DFT results

According to SCAN, InY₃N₄ (Pm3̄m) (remark: doubtful: it includes the strain energy of another functional's geometry) has a formation energy per atom of -1.48 eV atom⁻¹.